Within r2SCAN+DMFT at 600 K with a fixed double counting, paramagnetic, from the conductivity under 0.5 eV, Mn2ErGe2 (#139) is found to have a plasma energy of the conductivity under 0.5 eV by DMFT of 2.89 eV. Within r2SCAN+DMFT at 600 K with a fixed double counting, paramagnetic, from the conductivity under 0.5 eV, AuMn (#123) (double counting: fixed, kelvin: 600, wavelength: 633) is found to have a plasma energy of the conductivity under 0.5 eV by DMFT of 4.42 eV. AlVMn2 (#225) was studied in r2SCAN+DMFT at 600 K with a fixed double counting, paramagnetic, from the conductivity under 0.5 eV, where its plasma energy of the conductivity under 0.5 eV by DMFT equals 3.12 eV. Within r2SCAN+DMFT at 600 K with no U on the anions and a fixed double counting, paramagnetic, from the conductivity under 0.5 eV, Fe4LaSb12 (#204) is found to have a plasma energy of the conductivity under 0.5 eV by DMFT of 1.84 eV.